PBE+D3(BJ) predicts that As on the Se site (site 4 of 4) in TaSSe (P3m1, no. 156) (25% As) has a unit-cell parameter a of 3.321 Å, a lattice parameter c of 24.96 Å, a mean dopant-site bond length (CN = 3) of 2.779 Å and a relative change in mean atomic volume of -1.249 %.
GGA-PBEsol gives In on the Si site in Mg2HfSiAs4 (I-4, no. 82) (1 in 4) a unit-cell parameter a of 5.909 Å, a lattice parameter c of 11.82 Å, a mean dopant-site bond length (CN = 4) of 2.629 Å and a relative change in mean atomic volume of 1.737 %.
GGA-PBE predicts that Cd2SSe (R-3m, no. 166) has a unit-cell parameter a of 3.973 Å, a lattice parameter c of 19.50 Å, a theoretical density of 6.275 g cm⁻³, an average nearest-neighbour interatomic distance of 2.794 Å and a shortest interatomic distance d_min of 2.776 Å.
r²SCAN+D3(BJ) gives N on the O site in zirconium(IV) oxide (ZrO2) (P-3m1, no. 164) (5.56% N) a unit-cell parameter a of 3.273 Å, a lattice parameter c of 4.556 Å, a mean dopant-site bond length (CN = 3) of 2.186 Å and a relative change in mean atomic volume of 0.156 %.
GGA-PBEsol predicts that Zn3SSe2 (Cmc2_1, no. 36) has a unit-cell parameter a of 11.74 Å, a cell parameter along the b axis of 6.777 Å, a lattice parameter c of 6.424 Å, a theoretical density of 5.016 g cm⁻³, an average nearest-neighbour interatomic distance of 2.362 Å and a shortest interatomic distance d_min of 2.323 Å.
PBE+D3(BJ) predicts that P substituting for S (site 3 of 4) in NbW3S8 (P-6m2) (1 in 24) has a unit-cell parameter a of 3.194 Å, a lattice parameter c of 23.93 Å, a mean dopant-site bond length (CN = 3) of 2.424 Å and a relative change in mean atomic volume of -0.254 %.
GGA-PBEsol predicts that Sb on the Se site (site 1 of 4) in Cd3Se2Te (P3m1, no. 156) (25% Sb) has a unit-cell parameter a of 4.385 Å, a lattice parameter c of 22.30 Å, a mean dopant-site bond length (CN = 4) of 2.814 Å and a relative change in mean atomic volume of 2.524 %.
GGA-PBEsol gives Al on the Cd site (next to 1 S and 3 Se) in Cd4S2SeTe (R3m, no. 160) (25% Al) a unit-cell parameter a of 4.308 Å, a lattice parameter c of 40.42 Å, a mean dopant-site bond length (CN = 4) of 2.489 Å and a relative change in mean atomic volume of -2.784 %.
GGA-PBE gives HfZrN2 (P-6m2, no. 187) a unit-cell parameter a of 3.171 Å, a lattice parameter c of 5.470 Å, a theoretical density of 10.38 g cm⁻³, an average nearest-neighbour interatomic distance of 2.279 Å and a shortest interatomic distance d_min of 2.272 Å.
r²SCAN predicts that Ti substituting for Nb (site 1 of 2) in KLiNb2O6 (C2) (1 in 6) has a unit-cell parameter a of 5.298 Å, a cell parameter along the b axis of 9.518 Å, a lattice parameter c of 5.416 Å, a mean dopant-site bond length (CN = 6) of 1.951 Å and a relative change in mean atomic volume of -1.504 %.
r²SCAN gives W2MoC3 (P-6m2, no. 187) a unit-cell parameter a of 2.916 Å and a lattice parameter c of 8.502 Å.
GGA-PBE gives Ba on the Cs site in vacancy-ordered double perovskite cesium hexachlorotellurate(IV) (1 in 8) a unit-cell parameter a of 10.66 Å, a mean dopant-site bond length (CN = 12) of 3.542 Å and a relative change in mean atomic volume of -4.020 %.